Computed values

[TPSS] VFe2Hf in Fm-3m: formation energy = -0.15 eV per atom